aqueous Si(OH)3-C(SiH3)3 + H3O⁺ acid hydrolysis reaction (Si–C cleavage, cluster model of SiC or SiCO), plus 3 explicit H2O, etchant conc. 1 M, proceeding associatively / PBE0-D3(BJ)/SMD//B3LYP-D4 (remark: this method missed its lab check; probably too high, as the hydronium must stay beside the bond) / Gibbs free energy of association of the separated reactants into the reactant complex at 25 °C 22.9 kJ mol⁻¹ / ΔG_TS1 relative to the sum of the isolated reactants (Si–O bond making, T = 25 °C) 96.8 kJ mol⁻¹ / free energy of the second transition state (Si–C bond breaking, 3 hydrogen transfers) with respect to the isolated reactants at 25 °C 169.0 kJ mol⁻¹ / product-complex free energy at 25 °C, referenced to the free reactants -32.7 kJ mol⁻¹